Calculations on ScYGe2O7 (space group C2, #5) with r2SCAN yield an avg. Bader vol. (Y) of 13.0 Å3, an avg. Bader vol. (Sc) of 8.7 Å3, an avg. Bader vol. (Ge) of 7.6 Å3 and an avg. Bader vol. (O) of 15.3 Å3.

With r2SCAN, we obtain for AuBaSi (space group P2_13, #198) an avg. Bader vol. (Ba) of 27.7 Å3, an avg. Bader vol. (Au) of 30.6 Å3 and an avg. Bader vol. (Si) of 21.1 Å3.

With r2SCAN+rVV10, we obtain for Rh3Au2Bi8 (space group Cmmm) an avg. Bader vol. (Rh) of 19.7 Å3, an avg. Bader vol. (Au) of 25.4 Å3 and an avg. Bader vol. (Bi) of 26.8 Å3.

With r2SCAN, we obtain for VTaB4 (space group Immm, #71) an avg. Bader vol. (Ta) of 10.9 Å3, an avg. Bader vol. (V) of 8.5 Å3 and an avg. Bader vol. (B) of 8.0 Å3.

With r2SCAN, we obtain for Sr4Pd2Ag3 (space group C2/m) an avg. Bader vol. (Sr) of 24.6 Å3, an avg. Bader vol. (Pd) of 29.5 Å3 and an avg. Bader vol. (Ag) of 32.8 Å3.

With r2SCAN, we obtain for CrMo4Nb3 (space group P4/mmm, #123) an avg. Bader vol. (Nb) of 14.8 Å3, an avg. Bader vol. (Mo) of 17.7 Å3 and an avg. Bader vol. (Cr) of 12.3 Å3.

Calculations on Hf5ScN3 (space group C2/m, #12) with r2SCAN yield an avg. Bader vol. (Sc) of 10.8 Å3, an avg. Bader vol. (Hf) of 18.1 Å3 and an avg. Bader vol. (N) of 12.3 Å3.

With r2SCAN, we obtain for Cu2MgP4 (space group Fddd, #70) an avg. Bader vol. (Mg) of 6.9 Å3, an avg. Bader vol. (Cu) of 13.8 Å3 and an avg. Bader vol. (P) of 20.4 Å3.

Calculations on C2HCl5 (space group P2_1/c, #14) with r2SCAN+rVV10 yield an avg. Bader vol. (C) of 6.4 Å3, an avg. Bader vol. (H) of 5.5 Å3 and an avg. Bader vol. (Cl) of 28.2 Å3.

Calculations on InIr2Ti2 (space group P4/mbm, #127) with r2SCAN yield an avg. Bader vol. (Ti) of 9.5 Å3, an avg. Bader vol. (Ir) of 22.2 Å3 and an avg. Bader vol. (In) of 19.4 Å3.

With r2SCAN, we obtain for Pt9FeNb2 (space group P4/mmm, #123) an avg. Bader vol. (Nb) of 11.5 Å3, an avg. Bader vol. (Fe) of 10.2 Å3 and an avg. Bader vol. (Pt) of 16.8 Å3.

Calculations on NbCr2MnO8 (space group Cmmm, #65) with r2SCAN+U yield an avg. Bader vol. (Mn) of 6.8 Å3, an avg. Bader vol. (Cr) of 7.2 Å3, an avg. Bader vol. (Nb) of 8.8 Å3 and an avg. Bader vol. (O) of 11.5 Å3.